First-principles data

intermetallic Ta3V3Rh2 (Pmm2) by r2SCAN meta-GGA → mean Bader basin volume V_Bader of Ta 15.4 Å3, mean Bader basin volume V_Bader of V 11.6 Å3, mean Bader basin volume V_Bader of Rh 20.8 Å3
MnWF6 (R-3) by HSE06 hybrid DFT → calculated direct gap E_g^dir 2.16 eV